{"compound": "wurtzite AlN", "space_group": "P63mc", "system": "Y on Al's site next to a vacancy of Al, in its lowest form at each charge", "method": "r2SCAN", "remark": "not checked against measurements", "lowest diagonal component of the elastic dipole tensor in its principal axes, for charge state -2 and a Fermi level at the valence band edge (positive if it swells the crystal) [eV]": -3.5, "middle principal elastic dipole moment at charge -2, Fermi level at VBM (sign convention: positive expands the crystal) [eV]": 29.9, "largest eigenvalue of the defect force-dipole tensor at charge -2, with the Fermi level at the valence band edge (positive when the defect expands the lattice) [eV]": 30.9}
{"compound": "H2O2 adsorbate on the unpassivated Ta-terminated θ-TaN(0001) surface", "system": "coverage 1.12 per nm², reacted: split into 2 × OH (on Ta), 1 O-O bond opened", "method": "r2SCAN+rVV10", "remark": "the surface is metastable, as it has a lower form", "nonlocal dispersion component of E_ads [eV]": -0.29}
{"compound": "bare Cu(100)", "system": "ordered monolayer of the thiol C10H5F17S (R-SH → RS* + ½ H2, R = 1H,1H,2H,2H-perfluorodecyl), 2.25 molecules per nm², 1 per cell", "method": "BEEF-vdW on rev-vdW-DF2 geometries", "remark": "not checked against measurements; without the metal adatoms that real thiolates bind", "reaction energy per molecule relative to the uncoated surface and gas-phase molecules (negative = favorable) [eV]": -1.82}
{"compound": "organosilicate glass (SiCOH) with CH2 as a quarter of its bridges (modelled as Si32C16O48H32)", "system": "one NH3 molecule, at one cell's lowest site, centred 2.22 Å from the nearest atom of the undisturbed glass, closest contact H to H 2.28 Å, at rest", "method": "r2SCAN+rVV10", "remark": "the glass is a bond-switching model", "7th highest harmonic frequency of the guest (host atoms fixed) [cm^-1]": 300, "8th highest harmonic frequency of the guest (host atoms fixed) [cm^-1]": 250, "9th highest harmonic frequency of the guest (host atoms fixed) [cm^-1]": 180, "10th highest harmonic frequency of the guest (host atoms fixed) [cm^-1]": 160, "11th highest harmonic frequency of the guest (host atoms fixed) [cm^-1]": 100, "12th highest harmonic frequency of the guest (host atoms fixed) [cm^-1]": 70}
{"compound": "gaseous Fe(CO)3", "system": "name: tricarbonyliron", "method": "B2GP-PLYP-D3(BJ)//ωB97X-D3(BJ)", "remark": "not checked against measurements; spin-contaminated", "vertical ionization potential [eV]": 7.74}
{"compound": "low-cristobalite SiO2(101) carrying 4.9 surface-bound Cl per nm²", "system": "reaction Ru(tmm)(CO)3 → Ru(tmm)(CO)2* + CO (Ru(tmm)(CO)3 = tricarbonyl(trimethylenemethane)ruthenium), 1.63 nm² periodic slab, gas held at 10 Pa", "method": "transition-state theory on rev-vdW-DF2//r2SCAN+rVV10", "remark": "this method missed its lab check on sticking probabilities", "log10(r_net / s⁻¹) per site at 150 °C, competing reactions neglected": -17.1, "log10(r_net / s⁻¹) per site at 250 °C, competing reactions neglected": -13.7, "log10(r_net / s⁻¹) per site at 350 °C, competing reactions neglected": -11.3, "log10(r_net / s⁻¹) per site at 450 °C, competing reactions neglected": -9.6}
{"compound": "H transfer from adsorbed CHNH2 to the Si/Ti-terminated C54-TiSi2(131) surface (unit cell with a < b < c) to give CNH2* and H*", "method": "optB88-vdW//rev-vdW-DF2", "remark": "not checked against measurements", "surface reaction energy ΔE, each adsorbate in its own cell [eV]": 0.20}
{"compound": "self-adatom on Ru(0001) precovered with 23.6 B atoms nm⁻²", "system": "1.02 nm² surface supercell", "method": "RPBE//rev-vdW-DF2", "remark": "the same calculation in rev-vdW-DF2 missed its lab check on clean surfaces; the layer has a lower arrangement that the search missed; the search may have missed a lower arrangement of the layer", "formation energy relative to Ru(s) [eV]": -0.36, "change in adsorption energy relative to the clean surface (positive = weaker binding) [eV]": -1.59}